Calculated properties

When 2H-WSe2 (P63/mmc) (+1.5% biaxial strain in the (0001) plane, other dimensions held) is calculated with LDA, the computed minimum vertical band gap is 1.337 eV. When unstrained WSe2 (2H, P63/mmc) is measured, the smallest direct gap is 1.73 eV.
When CsTaS₃ (P6₃mc, hexagonal) is calculated with GLLB-SC, the computed minimum vertical band gap is 1.224 eV.
When FeS₂ (iron(II) disulfide) (Pnnm, orthorhombic) (at the lattice parameters of FeSe₂) is calculated with GGA-PBEsol, the computed minimum vertical band gap is 0.664 eV.
When HfSiO₄ (hafnium silicate) (P6̄m2, hexagonal) (-3% biaxial strain parallel to (0001)) is calculated with HSE06@PBE, the computed minimum vertical band gap is 6.173 eV.
When Sr2ZrTiO6 (P4/mmm) is calculated with AM05, the computed minimum vertical band gap is 2.093 eV.
We ran HSE06@PBE on ordered Na₀.₅Li₀.₅NbO₃ (R3, rhombohedral) (+1.5% [0001]/[112̄0] shear strain) and found that its computed minimum vertical band gap is 5.993 eV.
When Ge₂Bi₂Se₅ (P3̄m1, trigonal) is calculated with r2SCAN+rVV10, the computed minimum vertical band gap is 0.597 eV.
When ordered Sn₀.₂Si₀.₈C (P3m1, trigonal) is calculated with r2SCAN+D3(BJ), the computed minimum vertical band gap is 2.576 eV.